Simulation summary

monoclinic ZrO$_{2}$, $\mathrm{H_{i}}$–$\mathrm{F_{i}}$ complex, charge -1, spin 1/2, about C1 symmetry, nucleus: Zr with 7 O at 2.11 to 2.30 Å and 1 H at 2.43 Å, with the most spin / PBEsol on HSE06 geometries (remark: not checked against measurements; this charge is never the stable one; the sign means little, as η is near 1) / quadrupole interaction constant eQV_zz/h for zirconium-91 15.7 MHz
ordered Hf$_{0.5}$Zr$_{0.5}$O$_{2}$ (space group Pc, monoclinic), $\mathrm{v_{O}}$–$\mathrm{Al_{Hf}}$ complex, polar orthorhombic phase, Hf and Zr in alternate (001) planes, charge 0, spin 1/2, on the O site with 2 Hf and 2 Zr at a mean 2.19 Å, about C1 symmetry, nucleus: Zr with 6 O at 2.04 to 2.28 Å, 3.45 Å from the atom with the most spin / r²SCAN on HSE06 geometries (remark: not checked against measurements) / quadrupole interaction constant eQV_zz/h for zirconium-91 48.3 MHz